Q: What does optPBE-vdW give for tetradymite-type Sb2SeTe2 (space group R-3m) (under +2.25% shear between [1-100] and [0001])?
A: The minimum optical phonon frequency ω_min at the Γ point (imaginary modes negative) is 41.25 cm⁻¹.